Calculated properties

We ran RPBE//r2SCAN+rVV10 on the removal of one surface atom as GaCl3(g) on GaN(0001), with NH2 on three in four of the top Ga atoms and NH3 on the rest, after replacing 5.7 NH2 per nm² by Cl (1.05 nm² cell) (remark: not checked against measurements; an upper bound; the polar slab has an unscreened field) and found that its lowest removal energy found among the sites, with any ligands supplied by the surface is 3.18 eV.
We ran r2SCAN+rVV10 on rescaled r2SCAN geometries on B trapped at a vacancy of Si in NbSi2 [P6222] (B next to 7 Si and 5 Nb, including the vacancy's formation, B taken from α-rhombohedral B, removed Si referred to the pure element) (remark: not checked against measurements) and found that its solution energy without ZPE correction is 1.68 eV.
We ran r2SCAN+rVV10 on an MFM capacitor at V = 0 (film: Pca21 Hf0.5Zr0.5O2 (111), both electrodes: Ru (0001)) (6 cation planes thick, ordered alloy, hcp Ru strained to fit the film, single domain, polarization counted from cubic fluorite, with Ga in place of all the outermost cations and 1/2 O removed for each outermost cation at its top interface, polarized away from the top interface, at the interface that the polarization points away from) (remark: not checked against measurements; the film reconstructed here) and found that its film–electrode spacing, measured from the outermost cations to the first electrode plane is 2.74 Å, its vertical buckling in the electrode's terminating layer at the interface is 0.12 Å, its Bader charge summed over the near half of the electrode, per interface area is 3.27 e/nm², its mean Bader charge q_Bader of the film's outermost O is -1.04 e and its furthest extent of the film's oxygen beyond its last cation layer towards the electrode is 1.70 Å.
We ran r2SCAN+rVV10 on the band of the rock of CH3 bonded to N (mixed with the antisymmetric N-C stretch of CH3 bonded to N; the 4th highest in wavenumber of 4 such; one mode per cell) at the reacting site after the step O-H* + O-Hf(C5H5)(NMe2)2* → (O)2Hf(C5H5)(NMe2)* + HNMe2 (earlier: HfCp(NMe2)3 binds at O-H and loses NMe2 as HNMe2) on amorphous SiO2 with 4.1 OH per nm² (1.5 nm² cell) (remark: one small patch, and a learned potential made the glass; the product may have lower forms) and found that its proportion of the band due to the named motion is 45 %.